Within rev-vdW-DF2, Ti(NMe2)4 adsorbed on bare C54-TiSi2(001) (coverage 0.64 per nm², intact) (remark: partly dissociated, with a bond stretched by over 18%; the thin slab distorts; the surface is metastable, as it has a lower form) is found to have a shortest bond from adsorbate N to surface Ti of 2.08 Å.

Mo(NMe2)4 adsorbed on TiN(111), with a full layer of O in the places of the next N (coverage 1.08 per nm², intact) was studied in r2SCAN+rVV10 (remark: an idealized termination; a bond of the surface opens), where its shortest bond from adsorbate N to surface Ti equals 2.05 Å, its largest Mo-N bond length change upon adsorption equals 0.201 Å and its largest C-N bond length change upon adsorption equals 0.027 Å.

Within r2SCAN+rVV10, NH3 on the clean rutile TiO2(110) surface (coverage 0.87 per nm², intact) is found to have a shortest bond from adsorbate N to surface Ti of 2.23 Å, a N-H(ads)···O hydrogen bond length (shortest, H···O) of 2.29 Å and a largest N-H bond length change upon adsorption of 0.007 Å.

Within vdW-DF2, SiMe3(NMe2) adsorbed on bare Ti(0001) (coverage 0.84 per nm², intact) (remark: at best metastable, as a reacted form is lower in r2SCAN+rVV10) is found to have a shortest bond from adsorbate N to surface Ti of 2.45 Å.